DFT results

According to VASP (r²SCAN), Si:Ga ([Ga] = 1.5×10¹³ cm⁻³, strain ε = +0.3%) has a binding energy of 43.5 meV, a root mean square (RMS) radius of 2.53 nm and a carrier freeze-out temperature of 52.1 K.